At the r2SCAN level, In$_{3}$Ni$_{3}$Sn$_{2}$ (space group Pm) shows a mean distance from the In site to its first shell of neighbours of 3.158 Å.
At the PBEsol level, AlFeIn$_{2}$O$_{6}$ (space group C2/m) shows a mean distance from the In site to its first shell of neighbours of 2.273 Å.
According to r2SCAN+rVV10, In2B4N5As (space group Cm) has a mean distance from the In site to its first shell of neighbours of 2.115 Å.
At the r2SCAN+D3(BJ) level, B$_{3}$InN$_{2}$P$_{2}$ (space group Cm) shows a mean distance from the In site to its first shell of neighbours of 2.151 Å.